Simulation summary

Formula  Symmetry  Case  Theory  Remark  Result  experiment
As3 Ga5 Sb2(010) surface  Cm  6.3 Å slab  GGA-PBE  -  surface energy 0.52 J/m²  -
hexagonal NiSb(11-20) surface  -  5.9 Å slab  GGA-PBEsol  -  surface energy 1.21 J/m²  -
NiCo2S4  I41/amd  neutral S-on-Co antisite, 28-atom cell, from the pure elements  revTPSS  doubtful: it includes the strain energy of another functional's geometry  defect formation energy 2.82 eV  -
Cu(110) surface  -  7.6 Å slab  WC  doubtful: it includes the strain energy of another functional's geometry  surface energy 1.92 J/m²  Cu (Fm-3m): mean surface energy 1.73 J/m² (at high temperature, in vacuum or inert gas, zero creep)
Al1 Ga1 N2(11-20) surface  P3m1  9.4 Å slab  PET-OMat-S (machine-learned potential)  -  surface energy 1.95 J/m²  -
Cd3 Mg1 Te4(11-20) surface  R3m  4.6 Å slab  GGA-PBEsol  -  ionization potential 5.51 eV  -
Ba1 Hf2 O6 Pb1  P4/mmm  -  mBJ  -  hole mass (harmonic mean over directions) 0.682 m_e  -
Mo3 Rb1 Te3(0001) surface  P6₃/m  6.9 Å slab  GGA-PBE  -  work function 4.02 eV  -
Al3 As3 Ga1 P1(11-20) surface  R3m  4.0 Å slab  GGA-PBE  -  surface energy 0.55 J/m²  -
Co2 Ge2 Y1(100) surface  I4/mmm  7.8 Å slab  r²SCAN+rVV10  -  density of states within about 0.2 eV of the Fermi level 0.767 states/eV per atom  -
HfZr2TiSi4  Pm  Nb substituting for Ti, 1 in 4  GGA-PBEsol  -  substitution energy 0.24 eV  -
Se1 Ti1  -  (001) film, thickness of about 9 Å, with substitution of the outermost Se by S  GGA-PBE  -  density of states within about 0.2 eV of the Fermi level 1.009 states/eV per atom; spin polarisation near the Fermi level 23.70 %; largest spin moment on one atom 0.594 μB  -
Mg1 Zr1(11-20) surface  R-3m  7.6 Å slab  GGA-PBEsol  -  surface energy 1.45 J/m²  -
Ge1 Hf2 O6  C222  -  GGA-PBE  -  density 4.327 g/cm³; mean distance to the nearest neighbour 1.844 Å; lattice constant a 6.063 Å; lattice constant b 10.16 Å; lattice constant c 6.550 Å; mean distance from Hf to its 4 nearest neighbours 1.953 Å  -
Al2 Ga1 In1 N4(100) surface  I-4  9.2 Å slab  GGA-PBE  -  electron affinity 4.27 eV  -
4H-SnS₂  -  sheet, 1-layer slab  HSE06@PBE  -  calculated smallest direct gap 2.648 eV  bulk SnS2 (CdI2 type, P-3m1): smallest direct gap 2.88 eV (single crystal, forbidden direct transitions, optical absorption)